Simulation summary

CCSD(T)//ωB97X-D3(BJ) gives the gas-phase dissociative ionization e⁻ + SiFCl2I → SiFClI + Cl⁺ + 2 e⁻ (remark: not checked against measurements) a 0 K thermochemical threshold energy of 17.57 eV.

DFT-LDA predicts that cubic rocksalt (B1) AlN with calcium and zirconium substituting 16.7% and 16.7% of the cations, respectively (no applied stress, one SQS realization with cell contents Al32Ca8Zr8N48) (remark: not checked against measurements) has an a-axis lattice parameter of 4.286 Å.

r²SCAN+rVV10 gives the reaction WF6 → WF6* (between the inhibitors) at a full inhibitor layer of acetylacetone (enol) (bound by Hacac → C5H7O2* + ½ H2; 3.4 per nm²), less one molecule per cell, on bare (100) face of TiN (A = 1.78 nm² per cell) (remark: not checked against measurements; the top may be a constrained point on the way into the layer) an apparent activation energy relative to the separated reactants of -1.02 eV.

TASK predicts that an N vacancy near the interface of Al2O3 on GaN(0001) (6.1 Å into the GaN from interface 2, the N face, (000-1), of GaN against Al2O3, at a site bonded to 4 Ga) (remark: one site in one model; the same calculation in HSE06 missed its lab check) has a (+1/0) charge transition level above the VBM of GaN of 2.62 eV and a (0/-1) charge transition level above the VBM of GaN of 2.69 eV.

rev-vdW-DF2 gives Mo(321) with adsorbed AlI (remark: this method missed its lab check on binding energies) a harmonic Gibbs free energy of adsorption at 10 Pa and 200 °C of -2.84 eV, a harmonic Gibbs free energy of adsorption at 10 Pa and 300 °C of -2.59 eV and a harmonic Gibbs free energy of adsorption at 10 Pa and 400 °C of -2.35 eV.

PBE0-D3(BJ) predicts that gaseous Ba(OAc)2 has a dipole moment of 0.14 D, an E(HOMO) of -7.33 eV, a calculated E_LUMO − E_HOMO of 6.39 eV, a ZPE of 264.0 kJ mol⁻¹, a standard molar entropy S°_m(298 K) of 484 J/(mol K) and a harmonic IR peak position of the most intense band of 1587 cm-1.

HSE06 (partly with r²SCAN force constants) + T-matrix and Boltzmann transport predicts that a B atom occupying a Si lattice site in 4H-SiC (4H polytype, Si(h) site, q = -1, no phonon-carrier scattering, directionally averaged) (remark: the same calculation in r2SCAN missed its lab check on dopants that give free carriers; the defect's scattering is probably a little low) has a κ_L at 300 K with 1 × 10¹⁷ defects/cm³ of 471 W m-1 K-1, a phonon thermal conductivity at 300 K and a defect density of 1 × 10¹⁸ cm⁻³ of 470 W m-1 K-1, a lattice heat conductivity for 1 × 10¹⁹ defects per cubic centimeter at 300 K of 460 W m-1 K-1, a κ_L at 300 K with 1 × 10²⁰ defects/cm³ of 394 W m-1 K-1 and a 300 K lattice thermal conductivity at a defect density of 1E21 cm-3 of 231 W m-1 K-1.

r²SCAN+rVV10 gives dicarbonyl(methylcyclopentadienyl)(nitrosyl)molybdenum adsorbed on a full inhibitor layer of aniline (bound by aniline + OH* → C6H6N* + H2O; 4.5 per nm²), less one molecule per cell, on amorphous Al2O3 surface bearing 7.2 OH groups per nm² (A = 1.11 nm² per cell) (remark: not checked against measurements; one patch of a glass that a learned potential made; the slab has a lower form) a molecular ΔE_ads (negative for binding) of -0.64 eV.

scalar-relativistic CCSD(T) predicts that a free pair of neutral nitrogen and titanium atoms (lowest state found, referenced to the free atoms) (remark: not checked against measurements) has a V(r = 1.4 Å) of -3.724 eV.

r²SCAN+rVV10 predicts that atomic Br adsorbed on Ru(0001), with a quarter layer of O in hcp hollows (2×2) (surface concentration 0.99E14 cm-2) (remark: not checked against measurements) has an adsorption energy E_ads (negative = exothermic) of -3.33 eV and an energy of adsorption from half an isolated Br2 molecule of -2.16 eV.

ωB97M-V//ωB97X-D3(BJ) predicts that gaseous HfCl2(NMe2)2 (name: dichlorobis(dimethylamido)hafnium) (remark: not checked against measurements) has a vertical ionization energy of 8.53 eV, a first adiabatic ionization energy of 7.90 eV, an AEA of 0.09 eV and an anion vertical detachment energy of 1.09 eV.

r²SCAN on r²SCAN+rVV10 geometries gives a C atom (in C2H5; bonded to 3 H and C, and to Ru of the surface) of reacted ZnEt2 (split into C2H5Zn (on Ru) and C2H5 (on Ru)) on bare (110) face of RuAl (areal coverage of 1.00 per square nanometer) (remark: other products may be lower) a ground-state Bader charge of C of -0.09 e, a Bader charge of C with the core hole (hole charge included) of -1.10 e and a Bader electrons gained by the adsorbate upon core-hole creation (overestimates the charge transfer) of 0.62.

r²SCAN-D4//ωB97X-D3(BJ) gives electron-attachment-induced CO loss from gas-phase W(C2H4)(CO)4 giving W(C2H4)(CO)3⁻ (remark: not checked against measurements) a 0 K thermochemical threshold energy of 0.05 eV.

ωB97M-V with measured sublimation enthalpies and rev-vdW-DF2's formation energy of the solid gives the reaction TiCl4(g) + 7/3 Al(CH3)3(g) + 7/2 H2(g) → TiAl(s) + 4/3 AlCl3(g) + 7 CH4(g) (remark: this method missed its lab check) an enthalpy of reaction at 298 K of -5.23 eV.

r²SCAN ΔSCF on HSE06 geometries predicts that a Hf atom (bonded to 7 O at 2.05 to 2.27 Å; 2.6 Å from the defect's centre; 1.0 Å into the monoclinic HfO2 from the interface) at an O vacancy with added 2 H (charge +4; 0.9 Å into the amorphous SiO2 from the interface) in a stack of amorphous SiO2 with a monoclinic HfO2(001) overlayer (remark: atoms' shifts narrowly missed their lab check; one small model of the interface; includes a wider rearrangement of the stack; atoms move off their sites; the passivant doesn't stay bonded at the defect; the defect has rebonded away from its first site; the frozen core made Hf's shifts 21% too large in test molecules) has a ΔE_B(Hf 4f) relative to the average inside defect-free monoclinic HfO2 of 1.49 eV.

r²SCAN on r²SCAN+rVV10 geometries gives a C atom (bonded to 2 O and C) of intact adsorbed acetic acid on bare Si0.5Ge0.5(100), with buckled dimers (p(2×2)) (coverage 0.82 per nm²) (remark: one random arrangement of the alloy) a ground-state Bader charge of C of 1.55 e.